Calculated properties

## PbGeF6 (R-3, rhombohedral)
r²SCAN results
calculated density: 6.50 g/cm^3
signed distance to the hull of all other phases (positive above): -77 meV/atom
E_coh per atom: 4.18 eV atom⁻¹

## half-Heusler MnPdTe
r2SCAN+rVV10 results
calculated density: 7.72 g/cm^3
signed distance to the hull of all other phases (positive above): 46 meV/atom
E_coh per atom: 3.92 eV atom⁻¹
density of states at the Fermi level: 0.02 per eV per atom